Calculated properties

compound; space group; system; theory; substitution energy [eV]
Sr2MgGa3Al4; C222; Si substituting for Ga (5-fold site), 1 in 9; DFT (PBEsol); 0.29